ScLuO3 in R-3c by SevenNet-l3i5+D3(BJ) (machine-learned potential) → bulk modulus B_0 137 GPa
Ta2Ir12AlGa in I4/mmm by PET-OMat-S (machine-learned potential) → bulk modulus B_0 288 GPa